The reaction O-H* + Hf(NEtMe)4 → O-Hf(NEtMe)3* + HNEtMe (Hf(NEtMe)4 = tetrakis(ethylmethylamido)hafnium) at a full inhibitor layer of trimethoxy(propyl)silane (bound by Si(nPr)(OMe)3 + H* → SiC5H13O2* + CH4O; 2.5 per nm²), less one molecule per cell, on amorphous HfO2 with 6.7 OH/nm² (1.19 nm² surface unit cell, gas-phase pressure of 10 Pa) was studied in transition-state theory on ωB97M-V//r2SCAN+rVV10 (remark: not checked against measurements; crowded by its periodic images; one patch of a glass that a learned potential made; with estimated vibrations), where its log10 of the net rate per site in s⁻¹, ignoring competing reactions (150 °C) equals -8.5, its log10 of the net rate per site in s⁻¹, ignoring competing reactions (250 °C) equals -8.1 and its log10 of the net rate per site in s⁻¹, ignoring competing reactions (350 °C) equals -7.9.

The reaction SiH2(NEt2)2 → SiH(NEt2)2* + H* (SiH2(NEt2)2 = bis(diethylamino)silane) at a full inhibitor layer of butanethiol (bound by BuSH → C4H9S* + ½ H2; 5.9 per nm²), less one molecule per cell, on bare Mo(110) slab (1.54 nm² surface unit cell, gas-phase pressure of 10 Pa) was studied in transition-state theory on r2SCAN+rVV10 (remark: not checked against measurements; from a constrained structure, not a true saddle; the final products' energy is unknown; with estimated vibrations), where its log10 of the net rate per site in s⁻¹, ignoring competing reactions (150 °C) equals -58.3, its log10 of the net rate per site in s⁻¹, ignoring competing reactions (250 °C) equals -47.8 and its log10 of the net rate per site in s⁻¹, ignoring competing reactions (350 °C) equals -40.6.

The reaction [C6H6N]* + Ru(dmbd)(CO)3 → [C6H6N]Ru(dmbd)(CO)2* + CO (Ru(dmbd)(CO)3 = tricarbonyl(2,3-dimethylbutadiene)ruthenium) at a full inhibitor layer of aniline (bound by aniline → C6H6N* + ½ H2; 4.5 per nm²) on TiN(100) (clean surface) (1.78 nm² surface unit cell, gas-phase pressure of 10 Pa) was studied in transition-state theory on optB88-vdW//r2SCAN+rVV10 (remark: not checked against measurements; from a constrained structure, not a true saddle; its electronic state is in doubt; the final products' energy is unknown; with estimated vibrations), where its log10 of the net rate per site in s⁻¹, ignoring competing reactions (150 °C) equals -54.8, its log10 of the net rate per site in s⁻¹, ignoring competing reactions (250 °C) equals -45.0 and its log10 of the net rate per site in s⁻¹, ignoring competing reactions (350 °C) equals -38.3.

The reaction O-H* + Ru(C6H6)(chd) → O-Ru(C6H6)(chd·H)* (Ru(C6H6)(chd) = (benzene)(1,3-cyclohexadiene)ruthenium) at a full inhibitor layer of bis(dimethylamino)dimethylsilane (bound by SiMe2(NMe2)2 + H* → SiC4H12N* + C2H7N; 0.7 per nm²) on amorphous SiO2 with a methylated surface, used as a model of SiOCH, having 2.8 Si-CH3 and 1.4 OH per square nanometer (1.45 nm² surface unit cell, gas-phase pressure of 10 Pa) was studied in transition-state theory on r2SCAN+rVV10 (remark: not checked against measurements; a spectator ligand has slipped on or left its metal; one patch of a glass that a learned potential made; the slab may have a lower form; with estimated vibrations), where its log10 of the net rate per site in s⁻¹, ignoring competing reactions (150 °C) equals -21.3, its log10 of the net rate per site in s⁻¹, ignoring competing reactions (250 °C) equals -17.7 and its log10 of the net rate per site in s⁻¹, ignoring competing reactions (350 °C) equals -15.5.

Within transition-state theory on HSE06-D3(BJ)//r2SCAN+rVV10, the reaction [C4H7O2]* + Mo(CO)6 → [C4H7O2]Mo(CO)5* + CO at a full inhibitor layer of butanoic acid (bound by nPrCOOH + NH2* → C4H7O2* + NH3; 4.3 per nm²) on amorphous Si3N4 with 4.3 NH2 and 4.3 NH per 100 Å² of surface (1.16 nm² surface unit cell, gas-phase pressure of 10 Pa) (remark: not checked against measurements; its edge-sharing tetrahedra may be unusually reactive; one patch of a glass that a learned potential made; the slab has a lower form; with estimated vibrations) is found to have a log10 of the net rate per site in s⁻¹, ignoring competing reactions (150 °C) of -11.7, a log10 of the net rate per site in s⁻¹, ignoring competing reactions (250 °C) of -9.5 and a log10 of the net rate per site in s⁻¹, ignoring competing reactions (350 °C) of -8.0.

Within transition-state theory on optB88-vdW//r2SCAN+rVV10, the reaction C6H6N* + H2O → aniline + OH* at a full inhibitor layer of aniline (bound by aniline → C6H6N* + ½ H2; 2.0 per nm²) on bare Co(0001) slab (1.47 nm² surface unit cell, gas-phase pressure of 10 Pa) (remark: r2SCAN+rVV10 missed its lab check on layers' densities and losses; an unconfirmed saddle; includes a rearrangement of the surface; the loss may only thin the layer; the reference surface isn't in its lowest form; the saddle covers only part of the step; the top comes before the co-reactant splits; with estimated vibrations) is found to have a log10 of the net rate per site in s⁻¹, ignoring competing reactions (150 °C) of 0.8, a log10 of the net rate per site in s⁻¹, ignoring competing reactions (250 °C) of 2.0, a log10 of the net rate per site in s⁻¹, ignoring competing reactions (350 °C) of 2.8 and a log10 of the net rate per site in s⁻¹, ignoring competing reactions (450 °C) of 3.3.

Within transition-state theory on r2SCAN+rVV10, the reaction Mo(PhEt)2 → Mo(PhEt)* + PhEt (Mo(PhEt)2 = bis(ethylbenzene)molybdenum) on hydroxylated m-ZrO2(-111) surface (4.5 bridging OH/nm²) (1.33 nm² surface unit cell, gas-phase pressure of 10 Pa) (remark: this method missed its lab check on sticking probabilities; a higher saddle may lie on the way; a lower path may exist; an upper limit) is found to have a log10 of the net rate per site in s⁻¹, ignoring competing reactions (150 °C) of -8.9, a log10 of the net rate per site in s⁻¹, ignoring competing reactions (250 °C) of -7.4, a log10 of the net rate per site in s⁻¹, ignoring competing reactions (350 °C) of -6.4 and a log10 of the net rate per site in s⁻¹, ignoring competing reactions (450 °C) of -5.6.

The reaction [C2H3O2]H* + Hf(NMe2)4 → [C2H3O2]Hf(NMe2)3* + HNMe2 (Hf(NMe2)4 = tetrakis(dimethylamido)hafnium) at a full inhibitor layer of acetic acid (bound by AcOH + OH* → C2H3O2* + H2O; 3.9 per nm²) on amorphous Ta2O5 with 4.7 OH per nm² (1.27 nm² cell, gas at 10 Pa) was studied in transition-state theory on rev-vdW-DF2//r2SCAN+rVV10 (remark: not checked against measurements; an upper limit; one patch of a glass that a learned potential made; the slab has a lower form; with estimated vibrations), where its log10 of the net rate per site in s⁻¹, ignoring competing reactions (150 °C) equals 4.1, its log10 of the net rate per site in s⁻¹, ignoring competing reactions (250 °C) equals 4.1 and its log10 of the net rate per site in s⁻¹, ignoring competing reactions (350 °C) equals 4.0.

The reaction [C2H5O]* + MoCl5 → Cl* + [C2H5O]MoCl4 at a full inhibitor layer of ethanol (bound by EtOH + OH* → C2H5O* + H2O; 5.4 per nm²), less one molecule per cell, on amorphous Al2O3 with 7.2 OH/nm² (1.11 nm² surface unit cell, gas-phase pressure of 10 Pa) was studied in transition-state theory on rev-vdW-DF2//r2SCAN+rVV10 (remark: not checked against measurements; in the adsorbed product the ligand only bridges to the surface; no saddle was found; one patch of a glass that a learned potential made; the products lie above the transition state; the slab has a lower form; with estimated vibrations), where its log10 of the net rate per site in s⁻¹, ignoring competing reactions (250 °C) equals 2.7, its log10 of the net rate per site in s⁻¹, ignoring competing reactions (400 °C) equals 2.2 and its log10 of the net rate per site in s⁻¹, ignoring competing reactions (550 °C) equals 1.5.

Within transition-state theory on rev-vdW-DF2//r2SCAN+rVV10, the reaction MoCl5 → MoCl4* + Cl* at a full inhibitor layer of benzaldehyde (bound by benzaldehyde → C7H5O* + ½ H2; 2.0 per nm²), less one molecule per cell, on bare W(110) slab (1.48 nm² surface unit cell, gas-phase pressure of 10 Pa) (remark: not checked against measurements; its electronic state is in doubt; the product can fall back, so it assumes a further step that takes 1 s; with estimated vibrations) is found to have a log10 of the net rate per site in s⁻¹, ignoring competing reactions (250 °C) of 0.1, a log10 of the net rate per site in s⁻¹, ignoring competing reactions (400 °C) of 0.3 and a log10 of the net rate per site in s⁻¹, ignoring competing reactions (550 °C) of 0.4.

The reaction H2 → H* + H* (with one H going to the surface's N) on bare cubic TaN(100), distorted (1.54 nm² cell, gas at 10 Pa) was studied in transition-state theory on optB88-vdW//r2SCAN+rVV10 (remark: r2SCAN+rVV10 missed its lab check on barriers; a structure isn't fully relaxed; its electronic state is in doubt; the ideal slab's distortion is peculiar to this cell; the product can fall back, so it assumes a further step that takes 1 s; with estimated vibrations), where its log10 of the net rate per site in s⁻¹, ignoring competing reactions (150 °C) equals -7.2, its log10 of the net rate per site in s⁻¹, ignoring competing reactions (250 °C) equals -7.9, its log10 of the net rate per site in s⁻¹, ignoring competing reactions (350 °C) equals -8.3 and its log10 of the net rate per site in s⁻¹, ignoring competing reactions (450 °C) equals -8.6.

Within transition-state theory on rev-vdW-DF2//r2SCAN+rVV10, the reaction Zr(NMe2)4 → C8H23N4Zr* + H* (by C-H scission; Zr(NMe2)4 = tetrakis(dimethylamido)zirconium) at a full inhibitor layer of acetic acid (bound by AcOH → C2H3O2* + ½ H2; 6.7 per nm²) on bare Cu(111) slab (1.48 nm² surface unit cell, gas-phase pressure of 10 Pa) (remark: not checked against measurements; an unconfirmed saddle; assumes that the H is carried off; the inhibitors move aside, over an unknown barrier; with estimated vibrations) is found to have a log10 of the net rate per site in s⁻¹, ignoring competing reactions (150 °C) of -13.6, a log10 of the net rate per site in s⁻¹, ignoring competing reactions (250 °C) of -11.9 and a log10 of the net rate per site in s⁻¹, ignoring competing reactions (350 °C) of -10.6.

Within transition-state theory on optB88-vdW//r2SCAN+rVV10, the reaction [C2H3O2]* + Ru(EtCp)2 → EtCp* + [C2H3O2]Ru(EtCp)* (Ru(EtCp)2 = bis(ethylcyclopentadienyl)ruthenium) at a full inhibitor layer of acetic acid (bound by AcOH + OH* → C2H3O2* + H2O; 5.6 per nm²) on Cu2O(100) with bridging OH at an areal density of 5.6/nm², standing in for copper's native oxide (1.43 nm² surface unit cell, gas-phase pressure of 10 Pa) (remark: not checked against measurements; a higher saddle may lie on the way; a surface atom is drawn up, over an unknown barrier; no saddle was found; the product can fall back, so it assumes a further step that takes 1 s; the products lie above the transition state; with estimated vibrations) is found to have a log10 of the net rate per site in s⁻¹, ignoring competing reactions (150 °C) of -53.8, a log10 of the net rate per site in s⁻¹, ignoring competing reactions (250 °C) of -46.1 and a log10 of the net rate per site in s⁻¹, ignoring competing reactions (350 °C) of -40.9.

The reaction PH2(tBu) → PH(tBu)* + H* (opening one of the surface's Si-Si bonds; PH2(tBu) = (tert-butyl)phosphine) on H-passivated Si(110) with a single H bonded to every outermost Si atom (1.25 nm² surface unit cell, gas-phase pressure of 10 Pa) was studied in transition-state theory on HSE06-D3(BJ)//r2SCAN+rVV10 (remark: r2SCAN+rVV10 missed its lab check on sticking probabilities; the product can fall back, so it assumes a further step that takes 1 s), where its log10 of the net rate per site in s⁻¹, ignoring competing reactions (150 °C) equals -14.3, its log10 of the net rate per site in s⁻¹, ignoring competing reactions (250 °C) equals -13.9, its log10 of the net rate per site in s⁻¹, ignoring competing reactions (350 °C) equals -13.7 and its log10 of the net rate per site in s⁻¹, ignoring competing reactions (450 °C) equals -13.6.

The reaction Hf(NMe2)4 → C8H23HfN4* + H* (by C-H scission; Hf(NMe2)4 = tetrakis(dimethylamido)hafnium) at a full inhibitor layer of aniline (bound by aniline → C6H6N* + ½ H2; 1.9 per nm²) on bare Ru(0001) slab (1.57 nm² surface unit cell, gas-phase pressure of 10 Pa) was studied in transition-state theory on rev-vdW-DF2//r2SCAN+rVV10 (remark: not checked against measurements; assumes that the H is carried off; with estimated vibrations), where its log10 of the net rate per site in s⁻¹, ignoring competing reactions (150 °C) equals 0.5, its log10 of the net rate per site in s⁻¹, ignoring competing reactions (250 °C) equals -0.9 and its log10 of the net rate per site in s⁻¹, ignoring competing reactions (350 °C) equals -1.8.

Within transition-state theory on optB88-vdW//r2SCAN+rVV10, the reaction [C6H5N]H* + Hf(NMe2)4 → [C6H5N]Hf(NMe2)3* + HNMe2 (Hf(NMe2)4 = tetrakis(dimethylamido)hafnium) at a full inhibitor layer of aniline (bound by aniline + OH* → C6H6N* + H2O; 2.7 per nm²) on amorphous TiO2 with 4.1 OH/nm² (1.46 nm² surface unit cell, gas-phase pressure of 10 Pa) (remark: not checked against measurements; one patch of a glass that a learned potential made; with estimated vibrations) is found to have a log10 of the net rate per site in s⁻¹, ignoring competing reactions (150 °C) of -7.5, a log10 of the net rate per site in s⁻¹, ignoring competing reactions (250 °C) of -3.6 and a log10 of the net rate per site in s⁻¹, ignoring competing reactions (350 °C) of -1.3.